According to r²SCAN, a (110) slab of tetragonal Zr₅TaZn₄ in P4/mmm, #123 (9.4 Å thick film) has a density of states within about 0.2 eV of the Fermi level of 0.947 states/eV per atom.